Within HSE06 at r2SCAN's lattice, a chlorine atom occupying a carbon lattice site paired with a phosphorus atom occupying a silicon lattice site (Cl_C–P_Si) in 4H-carborundum (4H polytype, charge +1, Cs symmetry, local vibrational mode: the 2nd highest of 3, mostly of atoms other than the defect's P, in a phonon gap) (remark: its lab check passed, but had no case like this) is found to have a harm. freq. of 682 cm⁻¹. Within a mean-field microkinetic model on r2SCAN+rVV10//rev-vdW-DF2 (worse than guessing on published processes), thermal atomic layer deposition of Ti₅Si₃ from TiCl₄ followed by SiH₂I₂ on the mixed Si/Ti-terminated Ti₅Si₃(0001) surface (doses: 10 Pa for 2 s then 100 Pa for 10 s, with 5 s purges) (remark: this model missed its lab check; some by-products' volatility is assumed; no growth of Ti5Si3; that may be false, as this functional puts deposition too far uphill) is found to have a net growth per cycle (GPC) of Si at 200 °C of 0.00 atoms/nm² and a net growth per cycle (GPC) of Ti at 200 °C of 0.00 atoms/nm². Within HSE06 on r2SCAN geometries, an O atom (bonded to 3 Ga; 3.09 Å from the defect) at an O vacancy (charge 0; the missing O was bonded to 3 Ga; nearest metals Ga at 1.5 Å, Ga at 1.7 Å, Ga at 1.9 Å, Ga at 3.6 Å and Ga at 3.6 Å) in amorphous oxide of In and Ga in the atomic ratio 1:5 (remark: such values missed their lab check; a learned potential made the glass) is found to have an oxygen-17 quadrupolar coupling C_Q of 6.49 MHz. The reaction O-SiHCl2* + NH3 → O-SiCl2(NH2)* + H2 (co-reactant's ligand exchange; following O-H* + SiHCl3 → O-SiHCl2* + HCl; the grafted Si is bonded to one O of the surface) on low-cristobalite SiO₂(101) carrying 4.9 single (Q³) SiOH groups per 100 Å² (in-plane supercell area of 1.63 nm²) was studied in rev-vdW-DF2//r2SCAN+rVV10 (remark: not checked against measurements), where its E_ads before reaction (negative = bound) equals -0.66 eV, its ΔE_rxn (separated reactants → separated products) equals -0.71 eV, its overall reaction energy at the most favourable site found (isolated reactants → isolated products) equals -0.85 eV, its ΔE_rxn from separated reactants to products still adsorbed on the surface equals -0.80 eV and its ΔE for desorption of the volatile product equals 0.09 eV. Interstitial iodine (Iᵢ) in hafnium(III) nitride [No. 225] (most stable configuration, I on the site of a displaced N atom, 6 Hf and 12 N neighboring I, host N left off lattice positions) was studied in DFT (r2SCAN), where its I vibrational energy ħω (lowest of three modes, frozen host lattice) equals 28 meV, its intermediate ħω of the three localized I modes in a rigid host lattice equals 29 meV and its highest vibrational mode energy ħω of I (host atoms fixed) equals 30 meV. I* on Si-terminated TaSi₂(101̄2) pre-covered with 15.7 Si nm⁻² (in-plane cell area 1.53 nm²) was studied in rev-vdW-DF2 (remark: this method missed its lab check on clean surfaces; the surface itself rearranges; the layer rearranges into a lower form than its reference; the layer is metastable), where its E_ads (negative if bound) equals -2.58 eV and its shift in adsorption energy vs. the clean surface (positive if weaker) equals 0.19 eV. An oxygen atom occupying a phosphorus lattice site paired with interstitial hydrogen (O_P–Hᵢ) in zinc-blende indium monophosphide (charge +1, spin 1/2, about C3v symmetry, nucleus: P with 4 In at 2.55 to 2.59 Å, 4.11 Å from the atom with the most spin, mean of 6 alike) was studied in r2SCAN on HSE06 geometries (remark: this charge is never the stable one; the isotropic part lacks core polarization), where its isotropic ³¹P hyperfine coupling constant equals 3.63 MHz and its ³¹P dipolar HFC A_dip (A∥ = A_iso + 2A_dip) equals 3.03 MHz. Pdᵢ diffusion in C-type yttrium sesquioxide (path: the lowest for long-range travel, charge 0) was studied in DFT (r2SCAN) (remark: not checked against measurements), where its activation energy for migration equals 0.41 eV. Within CCSD(T)//ωB97X-D3(BJ), the gas-phase EI fragmentation pathway Ni(CO)₃(NH₃) + e⁻ → [Ni(CO)₃]⁺ + NH₃ + 2e⁻ (remark: not checked against measurements; a large triples correction) is found to have a thermochemical onset at 0 K of 9.00 eV. Within PBEsol (partly with r2SCAN force constants) + T-matrix and Boltzmann transport, a carbon atom occupying a selenium lattice site (C_Se) in zinc-blende ZnSe (q = -2, n_def = 1 × 10²⁰ cm⁻³, no scattering by free carriers) (remark: the same calculation in r2SCAN missed its lab check on dopants that give free carriers; the defect's scattering is probably a little low) is found to have a mean defect-induced phonon scattering rate at 0.5 THz of 0.050 ns⁻¹, a mean defect-induced phonon scattering rate at 1 THz of 0.86 ns⁻¹, a mean defect-induced phonon scattering rate at 1.5 THz of 8.3 ns⁻¹, a mean defect-induced phonon scattering rate at 2 THz of 64 ns⁻¹ and a mean defect-induced phonon scattering rate at 3 THz of 140 ns⁻¹. Within DD-r2SCAN, Mg on Ga's site next to a vacancy of Ga in wurtzite GaN [P63mc] (net spin 3 μB at charge -1 and 2 μB at charge -2) (remark: the spin is unsure; the pair isn't bound at some charges; from an extrapolated curve; such barriers missed their lab check, and real ones can be far lower) is found to have a classical electron trapping barrier from configuration-coordinate potential energy curves, defect charge -1 before capture of 0.55 eV. Within r2SCAN on HSE06 geometries, Be on Ga's site next to Ca on Ga's site in β-Ga2O3 [C2/m] (charge -1, spin 1/2, on the Ga site with 4 O at a mean 1.84 Å and the Ga site with 6 O at a mean 2.00 Å, about C1 symmetry, nucleus: O with 3 Ga at 1.84 to 1.95 Å, 2.76 Å from the atom with the most spin) (remark: in a test radical the isotropic part was over 25% off the all-electron value) is found to have an isotropic ¹⁷O HFCC of -2.72 MHz and an anisotropic part b of the ¹⁷O hyperfine interaction (A∥ = a_iso + 2b) of -3.83 MHz. Within DFT (r2SCAN), C on O's site next to Si on Hf's site in monoclinic HfO2 [P21/c] (on the O site with 4 Hf neighbours at a mean 2.20 Å, net spin 0 μB at charge 0 and 1 μB at charge -1) (remark: it has rearranged away from the named sites; one charge is never the lowest (negative U); a lower electronic state was found; such values missed their lab check) is found to have an energy released on relaxing charge state 0 from the equilibrium geometry of charge state -1 to its own of 1.82 eV. Within DFT (r2SCAN), Sn on Mg's site in MgO [Fm-3m] (net spin 1 μB at charge +1 and 0 μB at charge 0) (remark: one charge is never the lowest (negative U); such values missed their lab check) is found to have a PL FWHM (0 K, hole capture, initial charge 0) of 0.73 eV. an O vacancy near where SiO₂ meets the (11̄00) face of 4H-SiC (distance to interface 1 = 3.1 Å, in a-SiO₂, Si coordination number 2) was studied in DFT (r2SCAN) (remark: one site in one model; shallow levels aren't counted), where its thermodynamically stable charge state over the entire 4H-SiC band gap equals 0.00 e. An ordered monolayer of the phosphonic acid C6H7O3P (R-PO(OH)2 → RPO3H* + ½ H2, R = phenyl) on Ta(110) (clean surface) (4.35 molecules/nm², 2 per cell) was studied in rev-vdW-DF2 (remark: this kind of calculation missed its lab check; such tilts were far too large; a ring has leant over, and binds through its carbons; a proton has passed between the heads, so the equation gives their average form), where its average tilt of the tails away from the perpendicular to the surface equals 71.5 deg. Within r2SCAN+rVV10, Sb_5 on clean Si(100)-p(2×2) with buckled dimers (without surface reaction) (remark: this method missed its lab check) is found to have a relative energy of the upright or heaped isomer with respect to the flat-lying isomer of 0.63 eV. one Ga atom on a free-standing octahedral (1T) PtSe₂ monolayer missing one Se atom from the upper face and a nearest Se atom from the lower face (saddle-point geometry for through-sheet diffusion) was studied in r2SCAN+rVV10, where its out-of-plane distance from the centre plane of the sheet equals 0.00 Å, its q_Bader(Ga) equals 0.87 e, its site-projected moment of Ga (Hirshfeld scheme) equals 0.00 Bohr magnetons, its net spin magnetization equals 1 Bohr magnetons, its d_min(Ga–Pt) equals 2.29 Å and its energy penalty for distorting the sheet equals 1.52 eV. MgZnO2 (Pmc21) with In on 6.25% of the Zn sites (1.3×10²¹ cm⁻³) (ordered alloy, periodic array of neutral dopants, at the undoped r2SCAN lattice, no spin-orbit coupling) was studied in DFT (r2SCAN) (remark: not checked against measurements), where its Ω_cell × rms electron–dopant matrix element M_kk′ for k and k′ 0.74 Å⁻¹ apart at 1.26 eV from the band edge equals 160 eV Å³. Within harmonic transition-state theory on r2SCAN+rVV10//rev-vdW-DF2, the reaction cyclo[C(C)CHCHCHCH]* → CHCHCHCHCC* on Rh(100) (remark: the same calculation in rev-vdW-DF2 missed its lab check on barriers) is found to have a 200 °C forward rate constant, log10(k/s⁻¹) of 4.9, a 300 °C forward rate constant, log10(k/s⁻¹) of 6.3, a 400 °C forward rate constant, log10(k/s⁻¹) of 7.4 and a base-10 logarithm of the reverse reaction rate constant in s⁻¹ at 300 °C of 6.6. the Pd impurity at the Mo(110)/bcc-Ta(110) coincidence-site-lattice interface (Γ = 1/0.63 atoms/nm², 9:8 interface supercell, twisted by 19.5°, Ta lattice strained 1.1% and 1.1%) was studied in RPBE (remark: the same calculation in r2SCAN missed its lab check; an idealized interface, with no sites tried inside the Ta; an atom of the conductor has entered the other material), where its change in ideal work of separation per segregant atom, Rice-Wang thermodynamic model, segregant on the Mo fracture surface (negative if embrittling) equals -1.36 eV. Interstitial tantalum (Taᵢ) in α-aluminum(III) oxide [No. 167] (charge 0, spin 1/2, about C1 symmetry, nucleus: Ta with 6 O at 2.16 to 2.22 Å and 2 Al at 2.31 Å, part of the defect and with the most spin) was studied in r2SCAN on HSE06 geometries (remark: transition-metal guests' couplings missed their lab check; the orbital term is left out, and may be large; the isotropic part lacks core polarization; in a test radical the isotropic part was over 25% off the all-electron value), where its axial component b of the ¹⁸¹Ta hyperfine tensor (A∥ = A_iso + 2b) equals 28.1 MHz. An H atom (neighbours Ga at 1.55 Å (which has 3 O), In at 2.41 Å (5 O); nearest O at 2.61 and 2.65 Å) at an O vacancy holding two H (charge 0; as two H on metals; the missing O was bonded to 2 In and 2 Ga; nearest metals Ga at 1.8 Å, In at 2.3 Å, Ga at 2.5 Å, In at 2.6 Å and Ga at 3.5 Å) in amorphous oxide of In and Ga in the atomic ratio 3:1 was studied in HSE06 on r2SCAN geometries (remark: such values missed their lab check, which had only other elements; a learned potential made the glass), where its ²H quadrupole coupling constant C_Q equals 0.081 MHz and its quadrupole asymmetry parameter η equals 0.15. Within rev-vdW-DF2, an ordered monolayer of the carboxylic acid C7H6O2 (R-COOH → RCOO* + H*, R = phenyl, H* on a surface anion) on clean rutile GeO₂ (110) surface (2.8 molecules/nm², 1 per cell) (remark: this kind of calculation missed its lab check; sensitive to the slab's thickness; such tilts were far too large) is found to have a tail tilt angle θ from the surface normal of 13 deg.